bare TiN(100), tris(methylcyclopentadienyl)yttrium adsorbed, 1.16 nm² cell, gas at 10 Pa
functional: transition-state theory on optB88-vdW//r2SCAN+rVV10
remark: not checked against measurements
log10(θ) at adsorption-desorption equilibrium for the intact molecule, 250 °C, reactions ignored: -3.5

a-HfO$_2$ (6.7 OH/nm²), reaction [C4H9S]* + HfCpCl3 → Cl* + [C4H9S]Hf(C5H5)Cl2 (HfCpCl3 = trichloro(cyclopentadienyl)hafnium) at a full inhibitor layer of butanethiol (bound by BuSH + OH* → C4H9S* + H2O; 3.3 per nm²), 1.19 nm² cell
functional: r2SCAN+rVV10
remark: not checked against measurements; from a constrained structure, not a true saddle; one patch of a glass that a learned potential made; the constraint may raise the top; the products lie above the transition state
transition-state energy referenced to the reactants at infinite separation: -0.22 eV

dried a-SiO$_2$ with strained, exposed Si sites and 1.4 free OH/nm², reaction Ru(EtCp)2 → RuC14H17* + H* (Ru(EtCp)2 = bis(ethylcyclopentadienyl)ruthenium) at a full inhibitor layer of butanethiol (bound by BuSH → C4H9S* + H*; 0.7 per nm²), 1.45 nm² cell, gas at 10 Pa
functional: transition-state theory on HSE06-D3(BJ)//r2SCAN+rVV10
remark: not checked against measurements; from a constrained structure, not a true saddle; one patch of a glass that a learned potential made; the slab has a lower form; with estimated vibrations
Arrhenius parameter E$_a$ for the rate constant from the adsorbed state at 250 °C: 2.04 eV
log10 of the rate constant from the adsorbed state in s⁻¹ at 250 °C: -8.5
log10 of the reverse rate constant in s⁻¹ at 250 °C: 2.1
base-10 logarithm of the per-site forward rate in s⁻¹ at 250 °C, assuming no reverse reaction: -14.2

clean W(110) surface, reaction Hf(NMe2)4 → Hf(NMe2)3* + NMe2* (Hf(NMe2)4 = tetrakis(dimethylamido)hafnium) at a full inhibitor layer of phenylphosphonic acid (bound by PhPO3H2 → PC6H6O3* + ½ H2; 2.0 per nm²), 1.48 nm² cell, gas at 10 Pa
functional: transition-state theory on rev-vdW-DF2//r2SCAN+rVV10
remark: not checked against measurements; from a constrained structure, not a true saddle; with estimated vibrations
log10 of the rate constant from the adsorbed state in s⁻¹ at 250 °C: -14.0